Compound, Symmetry, Case, Theory, Remark, Result
clean Ir(111), -, "C atom (bonded to 3 H and C) of intact adsorbed EtCOOH, adsorbate coverage of 0.98 per nm²", PBEsol ΔSCF on r²SCAN+rVV10 geometries, "its lab check passed, but had no case like this; the hole is probably overscreened in this small cell", C 1s core-level binding energy relative to E_F (calibrated against one experimental peak) 285.18 eV
gaseous Al(MeCp)Me2, -, name: dimethyl(methylcyclopentadienyl)aluminium, r²SCAN-D4//ωB97X-D3(BJ), not checked against measurements; the ion is at best metastable, adiabatic electron affinity (anion optimises to a rearranged structure) 0.13 eV; VDE of the rearranged anion 1.19 eV
amorphous InGaZnO4 with 6.9 OH/nm², -, "reaction [C4H9S]* + Ru(EtCp)2 → EtCp* + [C4H9S]Ru(EtCp) (Ru(EtCp)2 = bis(ethylcyclopentadienyl)ruthenium) at a full inhibitor layer of butanethiol (bound by BuSH + OH* → C4H9S* + H2O; 5.2 per nm²), less one molecule per cell,, A = 1.16 nm², P = 10 Pa", transition-state theory on HSE06-D3(BJ)//r²SCAN+rVV10, "not checked against measurements; a lower path may exist; from a constrained structure, not a true saddle; one patch of a glass that a learned potential made; the slab has a lower form; with estimated vibrations", log10 of the forward rate constant from the adsorbed state (s⁻¹) at 250 °C -36.0
Cu substituting for one Ni atom at a depth of 0.1 Å in Ni/Si-terminated NiSi(010), -, lattice constants ordered b < a < c, r²SCAN+rVV10 on rescaled rev-vdW-DF2 geometries, the same calculation in rev-vdW-DF2 missed its lab check on pure metals, "ΔE for host + Cu(s) → host with Cu replacing one Ni + Ni(s, ferromagnetic) 0.58 eV; solute segregation energy (zero at the corresponding site 5.0 Å deep, negative where this site is more stable) -0.73 eV"
the aqueous cleavage of the Si-O bond of Si(CH2SiH3)(OH)2-OSiH3 (a cluster model of a low-k film or a silane's monolayer) by HF, -, "3 further explicit waters, etchant at 1 mol/L, associative path", ωB97M-V/SMD//B3LYP-D4, this method missed its lab check, electronic energy ΔE of the product complex referenced to the free reactants -48.3 kJ mol⁻¹
gaseous Ti(NMe2)4, -, name: tetrakis(dimethylamido)titanium (TDMAT), PBE0-D3(BJ)//ωB97X-D3(BJ), not checked against measurements, vertical ionization potential 7.12 eV; adiabatic ionization potential 6.64 eV; adiabatic electron affinity EA_ad 0.37 eV; vertical detachment energy (VDE) of the anion 0.86 eV
gaseous W(N(CH3)2)Cl5, -, -, ωB97X-D3(BJ), -, total dipole moment 5.83 D
amorphous In-Ga oxide (In:Ga = 3:1), -, "O atom (bonded to 4 In; 3.52 Å from the defect) at an O vacancy holding two H (charge 0; as two H on metals; the missing O was bonded to 3 In; nearest metals In at 1.9 Å, In at 2.1 Å, In at 2.1 Å, In at 3.7 Å and In at 3.7 Å)", LAK on r²SCAN geometries, such values missed their lab check; a learned potential made the glass, ¹⁷O quadrupolar coupling constant C_Q 1.44 MHz
[CH3CH2SH···cyclo-(CH2SiH2CH2SiH2)]‡ transition state on the gas-phase pathway to CH3CH2SSiH2CH2SiH2CH3, -, singlet path; second reactant: a molecular model of a carbosilane ring of two Si; surface modeled: a low-k organosilicate, ωB97X-D3(BJ), -, Si···S separation in the nascent bond 2.49 Å; Si–S Mayer bond order (forming bond) 0.61
BN, F-43m, "B on N's site, in its lowest form at each charge", DFT-HSE06, not checked against measurements, "lowest eigenvalue of the elastic dipole tensor in charge state -1, with the Fermi level at the VBM (positive for lattice expansion) 7.2 eV; second-largest principal value of the elastic dipole tensor P_ij at q = -1 with the Fermi level at the valence band edge (positive sign for expansion) 14.4 eV; largest principal value of the elastic dipole tensor in charge state -1 with the Fermi level at the VBM (positive for lattice expansion) 14.4 eV"
amorphous In-Ga-Zn-O (In:Ga:Zn = 2:1:1), -, "In atom (bonded to 6 O; 2.62 Å from the defect) at interstitial H (charge -1; as a hydroxyl; nearest metals In at 2.6 Å, Zn at 2.6 Å, In at 2.6 Å, In at 2.6 Å and Zn at 2.7 Å)", DFT-r2SCAN, "such values missed their lab check, which had only other elements; a learned potential made the glass; it may ionize in a larger cell; metals trap two of the electrons, and in HSE06 such forms are almost never as stable as charge +1", quadrupole coupling constant C_Q of ¹¹⁵In 186 MHz; electric-field-gradient (EFG) asymmetry η 0.89
copper, #225, "interstitial H paired with Ta substituting for Cu, 108-atom host supercell", PBEsol on rescaled r²SCAN geometries, not checked against measurements, maximum binding energy among the configurations examined (attraction positive) 0.030 eV
rhodium aluminide, #221, "substitutional V on the Al sublattice at an anti-phase boundary on (110), displacement vector 1/2[1-11], after lateral displacement from the ideal structure", DFT-r2SCAN, -, magnetic moment of V far from the fault 1.79 μB
otherwise H-terminated Si(001)-2×1, -, "band of the bend of SiH bonded to Ge and two Si (2 modes per cell) at the reacting site after the step Cl* + H* → HCl(g) (with one atom from each of two neighbouring top atoms that aren't dimerised (SiH-Cl and GeH-H); each site atom also has an outer H), 2.4 nm² surface cell", DFT-PBEsol, the product may have lower forms, intensity-weighted band center in the harmonic approximation 586 cm-1
nitrogen at the commensurate interface between Cu(111) and the Ta-terminated (0001) surface of trigonal Ta2N, -, "solute at the most stable interstitial site, one per 0.72 nm², 13:9 coincidence cell, 13.9° rotation, Ta2N strained by -1.2% and -1.2%", DFT-r2SCAN, "not checked against measurements; an idealized interface, with no sites tried inside the Ta2N", E_seg vs. interstitial solute in bulk Cu (E_seg < 0: segregation favored) -2.63 eV
gaseous Mn(CO), -, name: carbonylmanganese, binary-encounter-Bethe (BEB) theory on Hartree-Fock orbitals with an ωB97M-V threshold, not checked against measurements; Hartree-Fock's electronic state may differ from DFT's, peak total electron-impact ionisation cross-section 6.83 Å²; electron ionization (EI) cross-section peak energy 64 eV
reaction GaClBr(g) + e⁻ → GaBr⁻(g) + Cl(g), -, -, B2GP-PLYP-D3(BJ)//ωB97X-D3(BJ), not checked against measurements, thermodynamic threshold energy at 0 K 1.78 eV
"Mo thermal ALD on Mo(321) (precursor: Mo(C5H5)2H2, reactant: O2)", -, "doses: 10 Pa for 2 s then 100 Pa for 10 s, with 5 s purges", a mean-field microkinetic model on optB88-vdW//rev-vdW-DF2 (worse than guessing on published processes), "this model missed its lab check; every site acts as a step edge in the model; the precursor already loosens a ligand as it lands; the model has no sink for the precursor's carbon, so any that stays limits growth; saturation is unsure, as dense layers rebuild the surface; self-limited growth", net areal density of Mo atoms added per cycle at 300 °C 2.1 atoms/nm²; net areal density of Mo atoms added per cycle at 400 °C 2.0 atoms/nm²
amorphous SiO2 with 4.1 OH per nm², -, "reaction Ru(tmm)(CO)3 → Ru(tmm)(CO)2* + CO (Ru(tmm)(CO)3 = tricarbonyl(trimethylenemethane)ruthenium) at a full inhibitor layer of methanesulfonic acid (bound by MeSO3H + OH* → CH3SO3* + H2O; 3.4 per nm²), 1.45 nm² cell", r²SCAN+rVV10, not checked against measurements; one patch of a glass that a learned potential made; the slab has a lower form, "final-state energy with products adsorbed, relative to reactants at infinite separation 1.45 eV; overall reaction energy, separated reactants to separated products 1.72 eV"
adsorbed cyclo-C(CH3)CHC(CH3)OSiO on the (111) surface of rhodium, -, -, rev-vdW-DF2, this method missed its lab check, "formation energy with CH4(g), H2O(g), SiH4(g) and H2(g) as reference species 2.20 eV"
gaseous RhCl2, -, name: rhodium dichloride, ωB97M-V//ωB97X-D3(BJ), -, contribution of rhodium 4d atomic orbitals to the molecular orbital holding the excess electron in the relaxed anion 60 %; contribution of rhodium 5s atomic orbitals to the molecular orbital holding the excess electron in the relaxed anion 27 %; contribution of chlorine 3p atomic orbitals to the molecular orbital holding the excess electron in the relaxed anion 11 %; root-mean-square orbital radius r_rms of the excess electron (relaxed anion) 1.5 Å
an isolated pair of neutral Se and Sb atoms, -, "lowest electronic state found, relative to the separate atoms", scalar-relativistic ωB97M-V, not checked against measurements, potential energy of interaction with the atoms 0.7 Å apart 856.3 eV; potential energy of interaction with the atoms 0.8 Å apart 522.6 eV; potential energy of interaction with the atoms 0.9 Å apart 319.9 eV; potential energy of interaction with the atoms 1 Å apart 200.3 eV; potential energy of interaction with the atoms 1.1 Å apart 128.9 eV; potential energy of interaction with the atoms 1.2 Å apart 84.57 eV
the gas-phase reaction Sb(iPr)3 → SbH(iPr)2 + propene, -, -, ωB97M-V//PBE0-D3(BJ), not checked against measurements, ΔrH(298 K) 91.1 kJ mol⁻¹; Gibbs free energy of reaction at 298 K and 1 bar 36 kJ mol⁻¹; Gibbs free energy of reaction at 500 K and 1 bar -2 kJ mol⁻¹; Gibbs free energy of reaction at 700 K and 1 bar -39 kJ mol⁻¹
a shorted capacitor of tetragonal (P42/nmc) HfO2 (100) between W(110) electrodes, -, "8 cation planes thick, clamped to the polar phase's lattice, pseudocubic indices, fourfold axis in the plane along the polar phase's long axis, bcc W strained to fit the film, abrupt single-domain model", r²SCAN+rVV10, not checked against measurements, magnitude of E_⊥ in the film 0.1 MV/cm
"H on the O sublattice at the 180° domain boundary on (010) in polar orthorhombic HfO2 (Pca2_1, No. 29)", -, "Pbca-type wall with reversed tetragonal displacements and in-register polar layers, defect of charge +1 at fractional coordinates (0.25, 0.75, 0.25) of the nonpolar parent, 3-fold oxygen site, wall area per defect 53 Å²", r²SCAN+rVV10, "not checked against measurements; uncorrected for its images' field, which can attract the wall", domain-wall binding energy of the defect (positive = bound) 0.001 eV; abs(ΔE) between the two domains 0.000 eV
Br-terminated Ge(100)-(2×1) (one Br per dimer atom), -, "etch step (*Ge)2GeBr2 + HF(g) → (*Ge)GeBr2F + *GeH (HF breaking the Ge-Ge back bond; once the site has reacted with 1 Br2), cell area 1.28 nm²", r²SCAN+rVV10, "includes the strain of a crowded layer; its k-points omit Γ, so the gap may be too wide", pre-reaction highest occupied energy level of the slab with respect to vacuum -5.97 eV; slab LUMO energy vs. vacuum before the reaction step -4.90 eV
H-covered (11-20) surface of 4H-SiC, -, "reaction H* → H(g) (desorption of a radical) at a surface Si atom, 1.07 nm² supercell", HSE06-D3(BJ)//r²SCAN+rVV10, not checked against measurements, E_des 3.94 eV
near-interface oxygen vacancy in a-Al2O3/a-In3GaZn2O8, -, "3.9 Å from interface 1 in a-In3GaZn2O8, coordinated by 1 Ga, 2 In and 1 Zn, E_F at the a-In3GaZn2O8 VBM, chemical potential referenced to O2 molecules", HISS, one site in one model; a charge may be bound only by the small cell; not checked against measurements, defect formation energy in charge state +1 0.90 eV
fourth transition state in the aqueous cleavage of the Ge-O bond of GeF3-OSiH3 (a cluster model of SiGe's oxide) by HF2⁻, -, "3 further explicit waters, etchant at 1 mol/L, associative path; at this point: Ge-O breaks", ωB97M-V/SMD//B3LYP-D4, -, charge of the central Ge in Knizia's intrinsic atomic orbital scheme 1.96 e; net atomic charge of the leaving O from IAO population analysis -0.90 e
beta-Si3N4, P63/m, "Ge on Si's site next to P on Si's site, charge +1, atom: Ge with 4 N at 1.81 to 1.88 Å, part of the defect", r²SCAN ΔSCF, such values missed their lab check, Ge 2p core-level binding energy shift relative to substitutional Ge on the Si site in charge state 0 0.68 eV; initial-state Ge 2p binding-energy shift with respect to the Ge_Si defect with charge 0 0.68 eV; core-hole screening contribution to the Ge 2p binding-energy shift with respect to substitutional Ge_Si with charge 0 0.00 eV
glassy Si2N2O, -, "reaction Si-N + H2 → Si-H + H-N of one molecule with one Si-N bond, one representative 1.69 Å bond, attacked Si coordinated by 1 O and 3 N, leaving N by 3 Si at 90° and 156° to that bond", r²SCAN on r²SCAN+rVV10 geometries, not checked against measurements; a learned potential made the glass, energy of the pre-reaction complex relative to the gas-phase molecule and the bare glass 0.43 eV
Au3Zr, #59, a < b setting, TASK, not checked against measurements, spin-summed Fermi surface area 22.3 Å⁻²; average Fermi velocity 5.88 ×10⁵ m/s; density of states at the Fermi level 0.462 states/(eV atom)